r²SCAN+DMFT at 600 K with no U on the anions, paramagnetic, from the conductivity under 0.5 eV run on Ti4N4F (I4/mmm, #139), double counting: following, bands: r2scan, kelvin: 600, wavelength: 633 finished: effective plasma frequency ωp from the DMFT optical spectral weight below 0.5 eV = 4.92 eV
r²SCAN+rVV10 run on Cs2Sn2Te5 (C2/c, #15) finished: E_form = -0.63 eV atom⁻¹